Li2CuVS4 (P-42m, tetragonal) (temperature: 300) was studied in Boltzmann equation in PET-MAD, on a structure that the potential relaxed and DFT didn't, where its coherence fraction κC/κL at 300 K (MLIP, BTE) equals 1.71 %, its MLIP-BTE ratio of four-phonon to total scattering for heat-conducting modes at T = 300 K equals 20.2 %, its Λ at κ_cum/κL = 0.5 (MLP-based phonon BTE, 300 K) equals 32.5 nm, its aa component of the lattice thermal conductivity tensor at 300 K (phonon Boltzmann equation, ML interatomic potential) equals 3.09 W/m-K, its κL along b at 300 K (BTE, MLIP) equals 3.09 W/m-K and its phonon thermal conductivity along the c axis at 300 K from the BTE with an ML potential equals 10.16 W/m-K.

Pt3H2 (R-3c, rhombohedral) was studied in DFT-r2SCAN, where its ρ_calc equals 18.10 g/cm3, its cohesive energy equals 4.20 eV per atom and its total DOS at the Fermi energy equals 0.46 per eV per atom.

The (101) surface of PON (I212121) was studied in DFT-r2SCAN, where its specific surface energy equals 1.3 J m-2.

CuAu-ordered CuAlSe2 (P-4m2, tetragonal) (temperature: 300, grain: 20) was studied in Boltzmann equation in r2SCAN+rVV10, where its directionally averaged lattice thermal conductivity κL at 300 K from the r2SCAN phonon BTE equals 8.39 W/m-K, its worst-direction phonon thermal conductivity kph at 300 K (Boltzmann transport, r2SCAN) equals 6.89 W/m-K, its anisotropy factor κ_lat(max)/κ_lat(min) at T = 300 K from the BTE with the r2SCAN meta-GGA equals 1.33, its average relative linewidth ⟨Γ/ω⟩ at 300 K from the r2SCAN phonon Boltzmann equation equals 1.60 %, its relative coherence contribution to the lattice thermal conductivity at 300 K (BTE, r2SCAN) equals 1.00 % and its mean phonon thermal conductivity κph at 300 K and 20 nm grain size calculated using r2SCAN with van der Waals corrections equals 2.5 W/m-K.

IrSi3As3 (P1, triclinic) was studied in DFT-r2SCAN, where its net magnetic moment μ equals 0.0 μB/atom.

Within r2SCAN, of the electrons alone, at long wavelengths, Ba4HfTi3O12 (R3m, rhombohedral) is found to have an optical birefringence of 0.036 and a refractive index (RI) of 2.305.

Within DFT-PBEsol, a La5CuBi3(11-20) slab (P6_3/mcm, hexagonal) is found to have a specific surface energy of 0.9 J m-2.

Within DFT-PBEsol, LiCaPdAgSb2 (R3m, rhombohedral) is found to have a ρ_calc of 6.23 g/cm3, a formation energy with respect to competing phases of 131 meV per atom and a total DOS at the Fermi energy of 0.59 per eV per atom.

Within DFT-PBEsol, Nb4VO5 (P4/mmm, tetragonal) is found to have a shear modulus G of 154 GPa and a modulus of elasticity in tension of 387 GPa.

Sn2As5 (C2/m, monoclinic) was studied in DFT-r2SCAN, where its ρ_calc equals 5.28 g/cm3, its formation energy with respect to competing phases equals 22 meV per atom and its cohesive energy equals 3.01 eV per atom.

Within r2SCANh, Ca7(CN2)3F8 (P21/m) is found to have a net magnetic moment μ of 0.0 μB/atom.

Within r2SCAN+rVV10, TlMg2SbO6 (R3, rhombohedral) is found to have a formation energy from the elements of -2.0 eV per atom.

CeTiN2 (Pmmn, orthorhombic) was studied in DFT-r2SCAN, where its ρ_calc equals 6.87 g/cm3, its formation energy with respect to competing phases equals 69 meV per atom, its cohesive energy equals 6.31 eV per atom and its total DOS at the Fermi energy equals 0.41 per eV per atom.

Within an independent-particle absorption spectrum (r2SCAN, shifted to HSE06's gap), In2GaGeS3 (P-3m1, trigonal) is found to have a calculated absorption onset relative to the band gap of 0.57 eV, a birefringence (λ = 589 nm) of 0.066 and a real part of the complex refractive index at 589 nm of 2.96.

LiSr2AlSi2 (Ibam, orthorhombic) was studied in DFT-PBEsol, where its shear modulus G equals 33 GPa and its modulus of elasticity in tension equals 79 GPa.

Within r2SCANh, AlRe3O12 (R3m, rhombohedral) is found to have a net magnetic moment μ of 0.0 μB/atom.

Within HSE06+D3, YAgP2S6 (P-31c, trigonal) is found to have a calculated direct band gap of 3.21 eV, a ρ_calc of 3.50 g/cm3 and a formation energy with respect to competing phases of 8 meV per atom.

Within r2SCAN+rVV10, a KPrSnSe3(0001) slab (P3m1, trigonal) is found to have a specific surface energy of 0.4 J m-2.

Within r2SCAN+rVV10, the (010) surface of Ag2Sn2Te3 (P21/c) is found to have a specific surface energy of 0.4 J m-2.

Within DFT-r2SCAN, the (211) surface of Si3(BO3)4 (I-43d) (remark: may be polar) is found to have a specific surface energy of 1.4 J m-2.

Within r2SCAN+rVV10, CaCdSi2As4 (I-4, tetragonal) is found to have a volume per atom of 24 Å^3/atom.

Bi4As4O11S (P1) was studied in r2SCAN+D4, where its volume per atom equals 16 Å^3/atom.

Within r2SCAN+DMFT at 600 K with a fixed double counting, Fe4AsTe3 (P-43m, cubic) (double counting: fixed, bands: r2scan, kelvin: 600) is found to have a relative change in ρ at one-tenth of the assumed scattering rate of 3 %, a DMFT-calculated S²/ρ in the PM phase at 600 K of 0.2 μW/(cm K²) and a paramagnetic DMFT electronic thermal conductivity at 600 K of 4.6 W/m-K.

Within DFT-r2SCAN, a Sr2LaCu3O7(101) slab (Pmmm, orthorhombic) is found to have a work function of 3.9 eV.

Within DFT-r2SCAN, YTc2 (Pbcm, orthorhombic) is found to have a net magnetic moment μ of 0.0 μB/atom.

ordered Ga0.5Al0.5Bi (I-42d, tetragonal) was studied in r2SCAN+rVV10, where its ρ_calc equals 6.73 g/cm3, its formation energy with respect to competing phases equals 19 meV per atom, its cohesive energy equals 2.95 eV per atom and its total DOS at the Fermi energy equals 0.00 per eV per atom.

CuTa3O8 (Ibam, orthorhombic) was studied in DFT-r2SCAN, where its volume per atom equals 11 Å^3/atom.

RbNaNb2Se4 (P-3m1) was studied in TASK, where its excess of the minimum direct energy gap over Eg (DFT, TASK functional) equals 0.23 eV.

Within r2SCAN+rVV10, a BaZn2As2(010) slab (Pnma, orthorhombic) is found to have a specific surface energy of 0.8 J m-2.

Within r2SCAN+rVV10, RbCu2I2Br (Imm2) is found to have a net magnetic moment μ of 0.0 μB/atom.

Within r2SCAN+rVV10, CsMgP7 (P2_12_12_1, orthorhombic) is found to have a formation energy from the elements of -0.4 eV per atom.

TlTbTe2 (R-3m, rhombohedral) was studied in full matrix elements in PBEsol, on HSE06's bands, where its electron mobility μe (full matrix elements) equals 41 cm²/(V s).